Calculated properties

* cubic BAs (F-43m), hydrogen interstitial defect, net spin moment: 0 μB for charge +1, 1 μB for charge 0: HISS (remark: such values missed their lab check) vertical emission energy for radiative electron capture at charge state +1 1.01 eV, vertical electron photoionization energy of the defect in charge state 0 1.59 eV, vertical optical emission energy, defect to valence band, charge 0 before capture 0.56 eV, vertical hole photoionization energy of the defect in charge state +1 1.14 eV
* 5-atom Zn cluster on H-covered Si(100)-(2×1), each dimer atom bearing one H, most favorable adsorption geometry found, cluster unreacted with the surface: r2SCAN+rVV10 (remark: this method missed its lab check) energy gain per atom on clustering of isolated adatoms (positive if clustering is favourable) 0.25 eV, binding energy of one atom to the rest of the adsorbed cluster, relative to an isolated adatom (positive if bound) 0.45 eV, energy per metal atom referenced to the bulk phase of the metal 1.16 eV, binding energy per atom relative to free atoms (positive = bound) 0.53 eV, fragmentation energy into adsorbed clusters of 3 and 2 atoms 0.45 eV
* rhombohedral LaAlO3, vacancy on the aluminum sublattice, net spin moment: 0 μB for charge -1, 1 μB for charge -2: r2SCAN (remark: one charge is never the lowest (negative U); the spin is unsure; one vibration describes it poorly; from an extrapolated curve; such values missed their lab check) S_HR in charge state -1, from the geometry of charge state -2 9.6, S_HR in charge state -2, from the geometry of charge state -1 130
* amorphous 5:1:6 indium-gallium-zinc oxide, O atom (of a hydroxyl; neighbours Zn at 2.02 Å (which has 4 O), In at 2.12 Å (5 O), In at 2.37 Å (6 O); H at 0.972 Å; 0.97 Å from the defect) at two interstitial H from a split H2 (charge 0; as one H on metal and a hydroxyl; the metals nearest to either H are Zn at 1.7 Å, Zn at 1.8 Å, In at 2.7 Å, Zn at 2.7 Å and Zn at 2.7 Å): HSE06 on r2SCAN geometries (remark: such values missed their lab check; a learned potential made the glass) C_Q(¹⁷O) -6.14 MHz, η_Q 0.26
* formation of [Ge(C6H5O)(OH)4]⁻ and H2O from [Ge(OH)5]⁻ and C6H6O in aqueous media, ligand, in any protonation state: phenolate: ωB97M-V/SMD//B3LYP-D4 with 12 explicit outer waters plus a DLPNO-CCSD(T) correction found without them (remark: not checked against measurements, and ωB97M-V/SMD's mean absolute error on binding constants is 2.5 log units) decimal logarithm of the equilibrium constant K at 25 °C 1.2
* InAlP2:Se (space group P-4m2) with Se substituting 6.25% of P, [Se_P] = 1.4×10²¹ cm⁻³, periodically doped ordered alloy, neutral impurities, r2SCAN cell parameters from before doping, excluding SOC: LAK on r2SCAN geometries (remark: not checked against measurements) free-electron-to-donor ratio n/N_D 1
* vapor-phase ligand metathesis of Ga(CH3)3 with BBr3 giving Ga(CH3)2Br and BBr2CH3: r2SCAN-D4//ωB97X-D3(BJ) (remark: not checked against measurements) enthalpy of the singlet transition state relative to the separated reactants at 298 K 15.0 kJ mol⁻¹
* Nb2O5 with an amorphous structure, reaction Nb-O + CH3OH → Nb-OCH3 + H-O of one molecule with one Nb-O bond, attack at the Nb of one NbO7 unit, 2.05 Å bond taken as typical, leaving O shared by 2 Nb with a bridging angle of 110°: PBE0-D3(BJ) on r2SCAN+rVV10 geometries (remark: a learned potential made the glass; the attacked bond doesn't fully break) computed gamma-point energy gap of the simulation cell at the TS geometry 4.80 eV, computed zone-center band gap of the reacted supercell 4.54 eV
* aqueous equilibrium [Ce(C6H4O2)2(H2O)4]⁻ ⇌ [Ce(C6H4O2)2(OH)(H2O)]²⁻ + 2 H2O + H⁺, ligand, in any protonation state: catecholate: ωB97M-V/C-PCM//B3LYP-D4 with no outer waters and a literature proton hydration energy (remark: the same calculation in ωB97M-V/SMD missed its lab check) −log K_a at 25 °C 13.9
* CaO (Fm-3m), tensile loading in the [110] direction, uniaxial stress state: PBEsol (remark: past the first instability in r2SCAN) σ_true (tension, ε = 32.5%) 24.4 GPa, σ_true (tension, ε = 35%) 24.0 GPa
* β-Si3N4(0001) slab with 6.0 NH2 and 6.0 NH surface sites per nm², reaction Ta-N-H* + TiCl4 → Ta-N-TiCl3* + HCl (next cycle's ligand exchange; following N-H* + TaCl5 → N-TaCl4* + HCl and then N-TaCl4* + NH3 → N-TaCl3(NH2)* + HCl and then N-TaCl3(NH2)* + NH3 → N-TaCl2(NH2)2* + HCl and then N-TaCl2(NH2)2* + NH3 → N-TaCl(NH2)3* + HCl and then N-TaCl(NH2)3* + NH3 → N-Ta(NH2)4* + HCl; the grafted Ta is bonded to one NH of the surface), simulation box cross-sectional area: 1.50 nm2: HSE06-D3(BJ)//r2SCAN+rVV10 (remark: the saddle covers only a later part of the step) computed thin-slab band gap including surface states at the transition state 2.17 eV
* ZnO, phosphorus-on-oxygen substitution, neutral charge state with 1 unpaired electron: HSE06 (partly with r2SCAN force constants) + T-matrix (remark: not checked against measurements; leaves out scattering by the defect's spin or reorientation; the change in the bonds probably reaches beyond the atoms calculated) lowest phonon resonance frequency (sharp or broad resonance) in the scattering phase shifts 2.4 THz
* the reaction Ru(acac)2(CO)2* → Ru(acac)2(CO)* + CO* on Ru(10-15), acac: acetylacetonate: rev-vdW-DF2 (remark: this method missed its lab check; no saddle, as the path falls straight to the products) top of the proposed energy profile, referenced to the adsorbed reactant 0.04 eV, apparent activation energy along the proposed path, relative to the reactant in the gas phase -3.58 eV
* SH/H-terminated Ge(100)-(2×1) (one of each per dimer, all SH on the same side of the dimer row), adsorbed product of the step S-H* + HfCl4 → S-HfCl3* + HCl, adsorbed at a surface density of 0.78 × 10¹⁴ per cm²: r2SCAN on r2SCAN+rVV10 geometries (remark: the product may have lower forms) ΔE_vac relative to the adsorbate-free surface 0.25 eV
* second transition state in the aqueous cleavage of the Si-O bond of Si(CH2OH)(OH)2-OSiH3 (a cluster model of a low-k film or a silane's monolayer) by HF with H3O⁺, 3 further explicit waters, etchant at 1 mol/L, its parts already together, associative path; at this point: H transfer: B3LYP-D4/C-PCM internuclear distance of the scissile Si–O bond to the leaving group 1.847 Å, magnitude of the imaginary vibrational frequency 577 cm⁻¹
* saddle point for the gas-phase PtF5I + HI → PtF4I2 + HF protonolysis reaction, step 2 of 2 along the triplet reaction coordinate: ωB97X-D3(BJ) H–F distance (bond formed in the reaction) 0.97 Å, Mayer bond order (MBO) of the H–F bond created during the reaction 0.83
* t-phase Hf0.75Zr0.25O2 (space group P42/nmc) with 6.25 cation% Ti, 0 GPa, Hf23Zr7Ti2O64 quasirandom supercell, single configuration: LDA (remark: the same calculation in r2SCAN+rVV10 missed its lab check) ΔE vs. Pca2_1 47.8 meV per formula unit
* bare Cu(100), band of the symmetric C-H stretch of CH3 bonded to N (2 modes per cell) at the reacting site after the step SiMe3(NMe2) → SiMe3* + NMe2*, 1.0 nm² cell: rev-vdW-DF2 (remark: the product may have lower forms) mean length of the bonds involved in the stretch 1.110 Å
* reaction HN(CH3)2* → N(CH3)2* + H* on Al-terminated γ-TiAl(110) precovered with 8.8 C per nm², slab area 1.37 × 10⁻¹⁴ cm² per cell: r2SCAN+rVV10//rev-vdW-DF2 (remark: the same calculation in rev-vdW-DF2 missed its lab check on clean surfaces' barriers; the surface itself rearranges; the layer rearranges into a lower form than its reference; an adsorbed state may be short-lived; the layer has a lower arrangement that the search missed; counts from the reactant's rearranged layer; may include a further rebuilding of the surface; the layer is metastable; the slab's lower magnetic state isn't used) activation barrier for the back reaction starting from separately adsorbed products 1.45 eV
* hydroxylated α-Al2O3(0001), with 15.3 bridging OH per nm², F atom (in F4P; bonded to P; F-P 1.55 Å; one of 2 alike) of reacted PF5 (split into F4HOP (with OH from the slab, with no bond to the surface) and F (on Al)), coverage 0.73 per nm²: PBEsol ΔSCF on r2SCAN+rVV10 geometries (remark: not checked against measurements; other products may be lower) F 1s binding energy shift with respect to the mean F bonded to P in the free PF5 molecule (5 atoms) -2.18 eV
* TaN (P-62m), gallium-on-tantalum substitution, most stable of the symmetry-inequivalent sites: r2SCAN partial charge on gallium from Bader analysis 1.10 e, Ga magnetic moment 0 μB, Ω_rel -0.8 Å³, d_min(Ga-N) 2.00 Å
* wurtzite AlN (P63mc), B on Al's site next to a vacancy of N, net spin 1 μB at charge 0 and 0 μB at charge -1: HSE06 (remark: a lower electronic state was found; one vibration describes it poorly; such barriers missed their lab check, and real ones can be far lower) classical barrier to electron trapping by the defect in charge state 0, from configuration-coordinate curves 0.16 eV, Marcus electron-capture barrier, q = 0 0.08 eV, Marcus barrier for hole capture in charge state -1 1.61 eV
* rutile TiO2 (P4_2/mnm), technetium-on-titanium substitution, charge 0, spin 3/2, about D2h symmetry, nucleus: Ti with 6 O at 1.93 to 2.00 Å, 3.57 Å from the atom with the most spin, mean of 4 alike: r2SCAN on HSE06 geometries (remark: not checked against measurements) nuclear quadrupole coupling constant C_Q of ⁴⁷Ti -18.3 MHz
* GaN, complex of a cadmium-on-gallium substitution and a cadmium-on-gallium substitution, minimum-energy configuration at every charge state: r2SCAN (remark: the spin is unsure; not checked against measurements) transition level ε(+/0) measured from the VBM 0.01 eV, pressure coefficient of ε(+1/0) − E_V -1 meV/GPa, pressure coefficient of the (+1/0) transition level relative to the conduction band, as depth below the CBM 36 meV/GPa
* C (Fd-3m), complex of a carbon interstitial and arsenic on a lattice site, charge +2, spin 1/2, about Cs symmetry, nucleus: C with 3 C at 1.52 to 1.53 Å and 1 As at 1.81 Å, 4.11 Å from the atom with the most spin: HSE06 smallest-magnitude principal value of the ¹³C hyperfine tensor 15.8 MHz, A(¹³C) principal value (second largest in magnitude) 15.9 MHz, ¹³C hyperfine principal value A_zz (largest in magnitude) 30.1 MHz, part of the ¹³C hyperfine constant a_iso due to core-electron spin polarization -5.04 MHz
* hexagonal La2O3 (P-3m1), Cr on La's site, charge -2, spin 5/2, about C1 symmetry, nucleus: O with 1 Cr at 2.03 Å and 3 La at 2.35 to 2.43 Å, 2.03 Å from the atom with the most spin, mean of 2 alike: HSE06 (remark: this charge is never the stable one; the ground state is unsure) isotropic hyperfine parameter a for ¹⁷O 1.07 MHz, ¹⁷O anisotropic HFCC A_aniso (A∥ = A_iso + 2A_aniso) 1.11 MHz, eQV_zz/h at the ¹⁷O nucleus -1.47 MHz, quadrupolar asymmetry parameter η_Q 0.88, site spin magnetisation (Voronoi-cell integration) 0.077 electrons, s-projected spin magnetization within the atom's PAW sphere -0.001 electrons
* reaction Rh(C2H4)(acac)* → Rh(acac)* + C2H4* on Rh(100), acac: acetylacetonate: harmonic transition-state theory on optB88-vdW//rev-vdW-DF2 (remark: the same calculation in rev-vdW-DF2 missed its lab check on barriers) log10(k_f/s⁻¹) at 200 °C 6.6, log10(k_f/s⁻¹) at 300 °C 7.7, log10(k_f/s⁻¹) at 400 °C 8.4, common logarithm of the rate constant of the back reaction in s⁻¹ per site, at 300 °C and unit coverages 8.8
* 2H-MoSe2 (P63/mmc), interstitial Li: DD-RSH-CAM + a hydrogenic model with r2SCAN's band mass (remark: a lower state may be missing; this method missed its lab check) transition level ε(+/0) measured from the VBM 1.33 eV, transition level ε(+/0) measured down from the CBM 0.05 eV
* indium gallium oxide (amorphous, 2 In per 1 Ga), In atom (bonded to 6 O; 3.67 Å from the defect) (the lower in coupling of 2 such) at an O vacancy (charge 0; the missing O was bonded to 2 In and 1 Ga; nearest metals In at 1.6 Å, Ga at 1.7 Å, In at 2.6 Å, In at 3.3 Å and In at 3.6 Å): r2SCAN (remark: such values missed their lab check, which had only other elements; a learned potential made the glass; the sign means little, as η is near 1) C_Q(¹¹⁵In) 213 MHz, η_Q 0.95
* Al(C2H5)Cl adsorbed on Al-terminated D023-ZrAl3(110): r2SCAN+rVV10//rev-vdW-DF2 (remark: the same calculation in rev-vdW-DF2 missed its lab check) formation energy w.r.t. Al(s) + CH4(g) + HCl(g) + H2(g) -0.85 eV
* silicon adatom on vanadium (110): transition-state theory on r2SCAN+rVV10 with PBEsol's prefactor (remark: this method missed its lab check on barriers; the slab's magnetism may be an artefact) hopping rate per path in the easiest direction at 25 °C 3.1e+06 s⁻¹, hopping rate per path in the easiest direction at 100 °C 5.5e+07 s⁻¹, hopping rate per path in the easiest direction at 250 °C 1.5e+09 s⁻¹, hopping rate per path in the easiest direction at 400 °C 9.1e+09 s⁻¹
* Ge-Si bond breaking by H2O in the water-solvated GeH2(SiH3)-SiH3 cluster model of SiGe, direct pathway with no adduct intermediate, in pure water, 4 extra water molecules treated explicitly: r2SCAN-D4/SMD//B3LYP-D4 (remark: this method missed its lab check; the change with temperature is unreliable; a structure keeps a stray imaginary mode; ωB97M-V's barriers for Ge and SiGe are far above those from measured etch rates) log10 of the pseudo-first-order Eyring rate constant per bond in s⁻¹ at 80 °C in pure water -17.8, log10 of the pseudo-first-order Eyring rate constant per bond in s⁻¹ at 160 °C in pure water -13.5